oxidation of the Si–Si bond in the silicon cluster model Si(SiH3)(OH)F–SiH3 by aqueous peracetic acid, 3 further explicit waters, etchant at 1 mol/L, multistep oxidation | PBE0-D3(BJ)/SMD//B3LYP-D4 (remark: this method missed its lab check) | Gibbs energy barrier at 25 °C (largest rise from the reactants or any minimum reached first): 50.6 kJ/mol | log10 of the Eyring rate per bond in s⁻¹ (25 °C, 1 mol/L of etchant): 3.9
vapor-phase La(SH) splitting into one lanthanum atom and SH | ωB97M-V//ωB97X-D3(BJ) (remark: not checked against measurements; spin-contaminated; an atom's spin-orbit lowering may be too small) | bond dissociation energy at 0 K: 3.80 eV